First-principles data

1. BaPdSn2 (R-3m): PBEsol lowest optical phonon at the zone centre (negative if imaginary) 77.96 cm⁻¹, resistivity from phonons at 300 K (in the basal plane) 18.03 μΩ cm, resistivity from phonons at 300 K (along c) 37.05 μΩ cm, electron-phonon coupling constant λ 0.301, electrons' mean free path at 300 K 10.21 nm
2. TiNiCuAl (F-43m), under 8 GPa: PBEsol (remark: without LO-TO splitting) highest zone-center phonon 337 cm-1